Simulation summary

Pd₆Pr₃Sb₅ [Pmmn], pair of Pd_Sb and Sb_Pd antisite defects, charge: 0; DFT (r2SCAN); E_f (close antisite pair): 1.71 eV
MnYSi [P4/nmm], pair of Mn_Si and Si_Mn antisite defects, charge: 0; DFT (r2SCAN); E_f (close antisite pair): 2.83 eV
SrCu2O3 [Cmmm], Cu and Sr on each other's sites, charge: 0; DFT (r2SCAN) (remark: ends as another defect, in which an exchanged atom lies far from the site that it was given); E_f (close antisite pair): 2.60 eV
IrGe₄ [P3₁21], pair of Ge_Ir and Ir_Ge antisite defects, charge: 0; DFT (r2SCAN); E_f (close antisite pair): 2.44 eV
W₃Ta [P4/mmm], pair of Ta_W and W_Ta antisite defects, charge: 0; DFT (r2SCAN); E_f (close antisite pair): -0.01 eV
A-site-ordered perovskite Co₂LaBaO₆, pair of Ba_La and La_Ba antisite defects, charge: 0; r²SCAN+U; E_f (close antisite pair): 0.56 eV
Bi₂S₆O₂₁ [P1̄], pair of O_S and S_O antisite defects, charge: 0; DFT (r2SCAN) (remark: ends as another defect, in which an exchanged atom lies far from the site that it was given); E_f (close antisite pair): 4.77 eV
CoZnCa₃O₆ [C2/c], pair of Ca_Zn and Zn_Ca antisite defects, charge: 0; r²SCAN+U; E_f (close antisite pair): 1.73 eV